Relaxed structures from a DFT study of Si on Au's site at the 1/2⟨110⟩ 60° dislocation in Au (Fm-3m)

They can include metastable forms and reference structures, such as a clean host or a free molecule. Learned potentials proposed many of the starting structures, and made any amorphous part.

The defect in the dipole's cell (Au629Si), relaxed in PBEsol with the first 420 atoms held:
630
Lattice="43.9403 0 -0.7218 1.2405 28.2963 0.7132 0 0 8.6613" pbc="T T T"
Au 30.898 0.944 -0.379
Au 25.762 1.048 -0.359
Au 20.598 1.246 -0.286
Au 27.482 3.318 -0.309
Au 32.586 3.256 -0.284
Au 22.343 3.484 -0.265
Au 37.706 3.279 -0.156
Au 29.203 5.614 -0.243
Au 34.266 5.583 -0.192
Au 24.117 5.735 -0.234
Au 30.933 7.942 -0.177
Au 25.957 8.037 -0.189
Au 40.888 8.031 -0.162
Au 39.33 5.637 -0.109
Au 35.922 7.942 -0.146
Au 32.637 10.303 -0.128
Au 27.719 10.375 -0.126
Au 29.42 12.727 -0.066
Au 42.842 3.41 -0.025
Au 24.541 12.894 -0.036
Au 26.217 15.231 0.034
Au 21.354 15.452 0.074
Au 27.898 17.572 0.098
Au 23.052 17.79 0.144
Au 29.639 19.94 0.145
Au 24.841 20.127 0.2
Au 19.93 20.302 0.224
Au 26.924 22.434 0.218
Au 28.719 24.678 0.228
Au 21.758 22.606 0.272
Au 23.527 24.86 0.304
Au 30.442 26.945 0.264
Au 25.272 27.098 0.326
Au 1.867 8.208 0.388
Au 20.11 27.293 0.397
Au 0.494 5.775 0.713
Au 4.097 3.591 0.917
Au 28.332 0.979 1.065
Au 23.183 1.144 1.118
Au 7.662 1.351 1.085
Au 30.035 3.273 1.136
Au 18.012 1.334 1.193
Au 12.848 1.4 1.218
Au 35.143 3.259 1.212
Au 24.919 3.391 1.15
Au 19.751 3.582 1.217
Au 31.735 5.588 1.218
Au 26.666 5.664 1.198
Au 21.545 5.822 1.233
Au 5.761 5.899 1.224
Au 43.357 8.107 1.224
Au 9.334 3.659 1.262
Au 14.542 3.7 1.284
Au 36.798 5.597 1.295
Au 16.305 5.97 1.303
Au 33.429 7.931 1.283
Au 28.44 7.978 1.257
Au 38.409 7.977 1.301
Au 23.492 8.119 1.263
Au 18.646 8.322 1.307
Au 30.175 10.324 1.317
Au 35.1 10.313 1.308
Au 25.274 10.454 1.323
Au 41.872 5.698 1.374
Au 11.007 5.981 1.366
Au 9.122 8.33 1.445
Au 13.89 8.419 1.369
Au 20.42 10.669 1.357
Au 15.572 10.831 1.417
Au 31.869 12.694 1.362
Au 26.977 12.796 1.392
Au 22.11 13.006 1.426
Au 10.721 10.801 1.496
Au 12.356 13.234 1.533
Au 17.24 13.196 1.471
Au 28.654 15.142 1.455
Au 23.786 15.341 1.499
Au 18.917 15.545 1.533
Au 5.866 10.718 1.619
Au 7.485 13.149 1.627
Au 9.132 15.587 1.625
Au 14.023 15.634 1.564
Au 25.477 17.678 1.568
Au 20.619 17.889 1.6
Au 10.79 18.008 1.618
Au 15.715 18.008 1.606
Au 27.253 20.022 1.619
Au 12.456 20.394 1.639
Au 29.556 22.365 1.624
Au 9.081 22.722 1.625
Au 7.237 27.334 1.633
Au 4.296 8.295 1.67
Au 22.399 20.224 1.661
Au 17.445 20.357 1.665
Au 24.326 22.521 1.693
Au 14.144 22.739 1.703
Au 19.211 22.674 1.725
Au 26.117 24.762 1.71
Au 10.732 25.063 1.705
Au 27.858 27.006 1.732
Au 20.953 24.951 1.775
Au 15.841 25.058 1.786
Au 22.688 27.201 1.808
Au 12.407 27.382 1.825
Au 17.54 27.356 1.858
Au 1.488 3.501 2.22
Au 3.093 5.848 2.314
Au 5.052 1.319 2.366
Au 30.898 0.944 2.508
Au 25.762 1.048 2.528
Au 20.598 1.246 2.601
Au 10.262 1.38 2.627
Au 27.482 3.318 2.578
Au 32.586 3.256 2.603
Au 22.343 3.484 2.622
Au 6.723 3.623 2.591
Au 29.203 5.614 2.644
Au 15.429 1.388 2.66
Au 37.706 3.279 2.731
Au 11.938 3.695 2.737
Au 17.148 3.66 2.698
Au 34.266 5.583 2.695
Au 24.117 5.735 2.653
Au 18.942 5.908 2.709
Au 30.933 7.942 2.711
Au 35.922 7.942 2.741
Au 25.957 8.037 2.698
Au 40.888 8.031 2.725
Au 21.054 8.219 2.725
Au 39.33 5.637 2.779
Au 8.383 5.939 2.796
Au 13.651 5.997 2.784
Au 11.514 8.386 2.846
Au 16.263 8.397 2.781
Au 32.637 10.303 2.759
Au 27.719 10.375 2.761
Au 22.843 10.556 2.78
Au 17.998 10.77 2.828
Au 29.42 12.727 2.821
Au 42.842 3.41 2.863
Au 13.146 10.839 2.897
Au 24.541 12.894 2.851
Au 19.678 13.114 2.891
Au 14.798 13.238 2.943
Au 26.217 15.231 2.922
Au 6.713 8.3 2.967
Au 8.297 10.752 2.992
Au 9.92 13.196 3.019
Au 21.354 15.452 2.961
Au 11.576 15.624 3.033
Au 16.472 15.608 2.99
Au 27.898 17.572 2.985
Au 23.052 17.79 3.031
Au 18.173 17.963 3.049
Au 29.639 19.94 3.032
Au 13.252 18.023 3.052
Au 24.841 20.127 3.087
Au 19.93 20.302 3.111
Au 9.963 20.378 3.069
Au 14.952 20.387 3.098
Au 26.924 22.434 3.105
Au 11.613 22.74 3.112
Au 28.719 24.678 3.115
Au 8.168 25.039 3.072
Au 21.758 22.606 3.159
Au 16.676 22.719 3.165
Au 23.527 24.86 3.191
Au 18.393 25.019 3.232
Au 13.289 25.069 3.204
Au 30.442 26.945 3.151
Au 25.272 27.098 3.213
Au 9.827 27.364 3.191
Au 1.867 8.208 3.275
Au 20.11 27.293 3.284
Au 14.975 27.384 3.3
Au 0.494 5.775 3.6
Au 4.097 3.591 3.804
Au 28.332 0.979 3.952
Au 23.183 1.144 4.005
Au 7.662 1.351 3.972
Au 30.035 3.273 4.023
Au 24.919 3.391 4.037
Au 18.012 1.334 4.08
Au 12.848 1.4 4.105
Au 35.143 3.259 4.099
Au 19.751 3.582 4.104
Au 9.334 3.659 4.149
Au 31.735 5.588 4.105
Au 26.666 5.664 4.085
Au 21.545 5.822 4.12
Au 5.761 5.899 4.111
Au 28.44 7.978 4.144
Au 43.357 8.107 4.111
Au 14.542 3.7 4.171
Au 36.798 5.597 4.182
Au 16.305 5.97 4.191
Au 33.429 7.931 4.17
Au 38.409 7.977 4.188
Au 23.492 8.119 4.15
Au 18.646 8.322 4.194
Au 30.175 10.324 4.204
Au 35.1 10.313 4.195
Au 25.274 10.454 4.21
Au 20.42 10.669 4.245
Au 31.869 12.694 4.249
Au 41.872 5.698 4.261
Au 11.007 5.981 4.253
Au 9.122 8.33 4.332
Au 13.89 8.419 4.257
Au 15.572 10.831 4.304
Au 26.977 12.796 4.279
Au 22.11 13.006 4.313
Au 28.654 15.142 4.342
Au 10.721 10.801 4.383
Au 12.356 13.234 4.42
Au 17.24 13.196 4.358
Au 23.786 15.341 4.386
Au 18.917 15.545 4.42
Au 5.866 10.718 4.506
Au 7.485 13.149 4.514
Au 9.132 15.587 4.512
Au 14.023 15.634 4.451
Au 25.477 17.678 4.455
Au 20.619 17.889 4.487
Au 10.79 18.008 4.505
Au 15.715 18.008 4.493
Au 27.253 20.022 4.506
Au 22.399 20.224 4.548
Au 12.456 20.394 4.526
Au 29.556 22.365 4.511
Au 9.081 22.722 4.512
Au 7.237 27.334 4.52
Au 4.296 8.295 4.557
Au 17.445 20.357 4.552
Au 24.326 22.521 4.58
Au 14.144 22.739 4.59
Au 19.211 22.674 4.612
Au 26.117 24.762 4.597
Au 10.732 25.063 4.592
Au 27.858 27.006 4.62
Au 20.953 24.951 4.662
Au 15.841 25.058 4.673
Au 22.688 27.201 4.695
Au 12.407 27.382 4.712
Au 17.54 27.356 4.746
Au 1.488 3.501 5.107
Au 3.093 5.848 5.201
Au 5.052 1.319 5.253
Au 30.898 0.944 5.395
Au 25.762 1.048 5.415
Au 20.598 1.246 5.488
Au 10.262 1.38 5.514
Au 15.429 1.388 5.547
Au 27.482 3.318 5.465
Au 32.586 3.256 5.49
Au 22.343 3.484 5.51
Au 6.723 3.623 5.478
Au 29.203 5.614 5.531
Au 24.117 5.735 5.54
Au 37.706 3.279 5.618
Au 11.938 3.695 5.624
Au 17.148 3.66 5.586
Au 34.266 5.583 5.582
Au 18.942 5.908 5.596
Au 30.933 7.942 5.598
Au 35.922 7.942 5.628
Au 25.957 8.037 5.586
Au 40.888 8.031 5.612
Au 21.054 8.219 5.612
Au 32.637 10.303 5.647
Au 27.719 10.375 5.648
Au 39.33 5.637 5.666
Au 8.383 5.94 5.683
Au 13.651 5.997 5.671
Au 11.514 8.386 5.733
Au 16.263 8.397 5.668
Au 22.843 10.556 5.667
Au 17.998 10.77 5.715
Au 29.42 12.727 5.709
Au 24.541 12.894 5.738
Au 42.842 3.41 5.75
Au 13.145 10.839 5.784
Au 19.678 13.114 5.778
Au 14.798 13.238 5.83
Au 26.217 15.231 5.809
Au 21.354 15.452 5.848
Au 6.713 8.3 5.855
Au 8.297 10.752 5.879
Au 9.92 13.196 5.906
Au 11.576 15.624 5.92
Au 16.472 15.608 5.877
Au 27.898 17.572 5.872
Au 23.052 17.79 5.918
Au 13.252 18.023 5.939
Au 18.173 17.963 5.936
Au 29.639 19.94 5.92
Au 24.841 20.127 5.974
Au 19.93 20.302 5.998
Au 9.963 20.378 5.956
Au 14.952 20.387 5.985
Au 26.924 22.434 5.992
Au 21.758 22.606 6.046
Au 11.613 22.74 5.999
Au 28.719 24.678 6.002
Au 8.168 25.039 5.959
Au 30.442 26.945 6.038
Au 16.676 22.719 6.052
Au 23.527 24.86 6.078
Au 18.393 25.019 6.119
Au 13.289 25.069 6.091
Au 25.272 27.098 6.1
Au 9.827 27.364 6.078
Au 1.867 8.208 6.162
Au 20.11 27.293 6.171
Au 14.975 27.384 6.187
Au 0.494 5.775 6.487
Au 4.097 3.591 6.692
Au 28.332 0.979 6.839
Au 23.183 1.144 6.893
Au 7.662 1.351 6.859
Au 30.035 3.273 6.91
Au 24.919 3.391 6.925
Au 18.012 1.334 6.968
Au 12.848 1.4 6.992
Au 35.143 3.259 6.987
Au 19.751 3.582 6.991
Au 9.334 3.659 7.037
Au 31.735 5.588 6.992
Au 26.666 5.664 6.973
Au 21.545 5.822 7.007
Au 5.761 5.899 6.998
Au 28.44 7.978 7.031
Au 23.492 8.119 7.038
Au 43.357 8.107 6.999
Au 14.542 3.7 7.058
Au 36.798 5.597 7.069
Au 41.872 5.698 7.149
Au 11.007 5.981 7.14
Au 16.305 5.97 7.078
Au 33.429 7.931 7.057
Au 38.409 7.977 7.075
Au 18.646 8.322 7.081
Au 13.89 8.419 7.144
Au 30.175 10.324 7.091
Au 35.1 10.313 7.083
Au 25.274 10.454 7.098
Au 20.42 10.669 7.131
Au 31.869 12.694 7.136
Au 9.122 8.33 7.219
Au 15.572 10.831 7.191
Au 26.977 12.796 7.167
Au 22.11 13.006 7.2
Au 17.24 13.196 7.245
Au 28.654 15.142 7.23
Au 10.721 10.801 7.27
Au 12.356 13.234 7.307
Au 23.786 15.341 7.274
Au 18.917 15.545 7.307
Au 14.023 15.634 7.338
Au 25.477 17.678 7.343
Au 4.296 8.295 7.444
Au 5.866 10.718 7.393
Au 7.485 13.149 7.402
Au 9.132 15.587 7.399
Au 20.619 17.889 7.374
Au 10.79 18.008 7.392
Au 15.715 18.008 7.38
Au 27.253 20.022 7.394
Au 22.399 20.224 7.435
Au 12.456 20.394 7.413
Au 17.445 20.357 7.439
Au 29.556 22.365 7.399
Au 9.081 22.722 7.399
Au 7.237 27.334 7.407
Au 24.326 22.521 7.468
Au 14.144 22.739 7.477
Au 19.211 22.674 7.499
Au 26.117 24.762 7.485
Au 20.953 24.951 7.549
Au 10.732 25.063 7.479
Au 27.858 27.006 7.507
Au 15.841 25.058 7.56
Au 22.688 27.201 7.582
Au 12.407 27.382 7.599
Au 17.54 27.356 7.633
Au 1.488 3.502 7.994
Au 5.052 1.319 8.14
Au 3.093 5.848 8.088
Au 10.262 1.38 8.401
Au 15.429 1.388 8.434
Au 6.723 3.623 8.365
Au 11.938 3.695 8.511
Au 17.148 3.66 8.472
Au 18.942 5.908 8.483
Au 21.054 8.219 8.499
Au 8.383 5.939 8.569
Au 13.651 5.997 8.558
Au 11.514 8.386 8.62
Au 16.263 8.397 8.555
Au 22.843 10.556 8.554
Au 17.998 10.77 8.602
Au 6.713 8.3 8.741
Au 13.146 10.839 8.671
Au 19.678 13.114 8.665
Au 14.798 13.238 8.717
Au 8.297 10.752 8.766
Au 9.92 13.196 8.793
Au 11.576 15.624 8.807
Au 16.472 15.608 8.764
Au 13.252 18.023 8.826
Au 18.173 17.963 8.823
Au 9.963 20.378 8.843
Au 8.168 25.039 8.846
Au 14.952 20.387 8.872
Au 11.613 22.74 8.886
Au 16.676 22.719 8.939
Au 18.393 25.019 9.006
Au 13.289 25.069 8.977
Au 9.827 27.364 8.965
Au 14.975 27.384 9.074
Au 36.049 0.956 -0.273
Au 42.463 10.469 -0.267
Au 44.092 12.93 -0.325
Au 37.559 10.348 -0.158
Au 39.205 12.784 -0.189
Au 40.852 15.228 -0.206
Au 42.466 17.69 -0.219
Au 41.22 1.042 -0.057
Au 34.318 12.698 -0.106
Au 35.978 15.121 -0.09
Au 37.608 17.573 -0.053
Au 31.096 15.093 -0.015
Au 32.75 17.485 0.033
Au 39.3 20.045 0.041
Au 34.398 19.93 0.088
Au 32.204 22.332 0.147
Au 37.471 22.376 0.126
Au 33.929 24.631 0.19
Au 3.417 10.667 0.266
Au 39.147 24.686 0.327
Au 35.61 26.944 0.292
Au 40.828 26.976 0.581
Au 42.69 22.267 0.665
Au 44.334 24.744 0.722
Au 2.45 1.235 0.805
Au 33.467 0.943 1.094
Au 40.013 10.4 1.243
Au 41.649 12.845 1.191
Au 43.291 15.31 1.159
Au 38.642 0.975 1.296
Au 36.763 12.729 1.303
Au 38.413 15.173 1.302
Au 40.042 17.63 1.311
Au 43.798 1.134 1.447
Au 40.271 3.329 1.361
Au 33.538 15.087 1.394
Au 35.173 17.512 1.436
Au 30.322 17.504 1.511
Au 36.786 19.981 1.495
Si 41.435 20.087 1.484
Au 4.01 22.616 1.543
Au 2.043 27.153 1.471
Au 32.017 19.907 1.56
Au 7.473 20.339 1.616
Au 34.839 22.34 1.566
Au 31.325 24.632 1.644
Au 5.602 24.984 1.561
Au 4.245 15.479 1.724
Au 5.877 17.919 1.667
Au 2.528 20.206 1.67
Au 40.07 22.384 1.694
Au 36.531 24.662 1.654
Au 33.023 26.927 1.705
Au 0.969 10.569 1.81
Au 2.598 13.028 1.76
Au 0.983 17.751 1.815
Au 38.21 26.967 1.832
Au 41.772 24.662 2.038
Au 43.403 27.049 2.122
Au 43.869 20.142 2.392
Au 36.049 0.958 2.613
Au 42.463 10.471 2.62
Au 44.091 12.938 2.56
Au 42.454 17.698 2.645
Au 37.56 10.347 2.729
Au 39.207 12.783 2.697
Au 40.851 15.232 2.676
Au 41.221 1.04 2.827
Au 34.318 12.697 2.782
Au 35.976 15.118 2.797
Au 37.596 17.555 2.828
Au 31.096 15.093 2.872
Au 32.749 17.485 2.921
Au 39.151 20.01 2.909
Au 1.451 22.524 2.944
Au 3.027 24.898 2.941
Au 34.391 19.929 2.977
Au 32.202 22.331 3.035
Au 37.449 22.379 3.015
Au 6.549 22.679 3.025
Au 4.649 27.264 2.982
Au 5.044 13.101 3.129
Au 6.69 15.538 3.109
Au 8.331 17.971 3.078
Au 4.989 20.283 3.07
Au 33.929 24.63 3.077
Au 3.417 10.668 3.154
Au 1.798 15.396 3.242
Au 3.426 17.85 3.17
Au 39.134 24.694 3.206
Au 35.61 26.943 3.178
Au 40.826 26.976 3.461
Au 42.828 22.494 3.595
Au 44.405 24.82 3.601
Au 2.457 1.241 3.69
Au 33.468 0.943 3.981
Au 43.292 15.31 4.043
Au 40.013 10.4 4.13
Au 41.649 12.848 4.075
Au 41.576 20.039 4.149
Au 38.644 0.975 4.182
Au 40.271 3.329 4.247
Au 36.763 12.728 4.191
Au 38.411 15.162 4.19
Au 40.02 17.589 4.213
Au 43.805 1.141 4.336
Au 33.538 15.088 4.282
Au 35.173 17.514 4.324
Au 30.324 17.504 4.399
Au 36.763 19.986 4.404
Au 4.012 22.61 4.431
Au 5.605 24.983 4.447
Au 2.071 27.177 4.355
Au 32.019 19.907 4.451
Au 2.462 20.214 4.516
Au 7.475 20.34 4.501
Au 34.843 22.338 4.456
Au 31.325 24.631 4.531
Au 36.528 24.663 4.545
Au 2.597 13.03 4.646
Au 4.244 15.478 4.61
Au 5.877 17.917 4.554
Au 40.101 22.437 4.571
Au 33.024 26.927 4.592
Au 0.97 10.569 4.694
Au 0.963 17.773 4.689
Au 38.208 26.973 4.719
Au 41.782 24.723 4.943
Au 43.419 27.071 5.015
Au 44.092 12.929 5.443
Au 44.015 20.116 5.372
Au 36.051 0.957 5.503
Au 42.463 10.472 5.506
Au 42.473 17.657 5.55
Au 37.559 10.346 5.617
Au 39.206 12.778 5.586
Au 40.853 15.216 5.569
Au 41.222 1.044 5.717
Au 34.318 12.697 5.669
Au 35.977 15.121 5.685
Au 37.595 17.571 5.72
Au 31.096 15.093 5.759
Au 32.753 17.486 5.81
Au 39.18 20.04 5.782
Au 1.47 22.543 5.835
Au 3.043 24.908 5.832
Au 34.397 19.931 5.88
Au 4.986 20.285 5.937
Au 32.208 22.332 5.922
Au 37.471 22.384 5.905
Au 6.549 22.679 5.914
Au 4.656 27.269 5.871
Au 3.417 10.666 6.04
Au 5.044 13.102 6.017
Au 6.689 15.538 5.997
Au 3.419 17.852 6.045
Au 8.332 17.972 5.965
Au 33.929 24.631 5.964
Au 1.796 15.394 6.123
Au 39.137 24.708 6.095
Au 35.61 26.944 6.066
Au 42.822 22.462 6.448
Au 40.831 26.985 6.361
Au 44.399 24.813 6.493
Au 2.457 1.241 6.58
Au 33.468 0.943 6.868
Au 43.295 15.289 6.936
Au 40.013 10.399 7.018
Au 41.649 12.842 6.967
Au 38.642 0.978 7.071
Au 40.271 3.33 7.135
Au 36.763 12.732 7.077
Au 38.413 15.174 7.076
Au 40.029 17.609 7.084
Au 41.606 20.03 7.066
Au 43.803 1.137 7.225
Au 33.539 15.089 7.169
Au 35.18 17.518 7.215
Au 2.069 27.175 7.246
Au 30.323 17.503 7.285
Au 32.015 19.907 7.338
Au 36.82 19.989 7.304
Au 34.851 22.343 7.342
Au 4.013 22.622 7.323
Au 5.604 24.986 7.337
Au 5.874 17.921 7.436
Au 2.549 20.211 7.416
Au 7.472 20.34 7.388
Au 40.102 22.44 7.432
Au 31.325 24.632 7.417
Au 36.531 24.665 7.433
Au 2.596 13.027 7.531
Au 4.242 15.48 7.496
Au 33.024 26.928 7.479
Au 0.969 10.568 7.583
Au 0.985 17.734 7.581
Au 38.213 26.967 7.611
Au 41.8 24.689 7.838
Au 43.417 27.061 7.906
Au 44.072 20.073 8.224
Au 1.438 22.529 8.728
Au 3.018 24.898 8.725
Au 4.996 20.285 8.839
Au 6.551 22.68 8.801
Au 4.645 27.263 8.761
Au 5.043 13.102 8.903
Au 6.688 15.539 8.883
Au 3.429 17.849 8.94
Au 8.33 17.972 8.851
Au 1.8 15.386 9.016
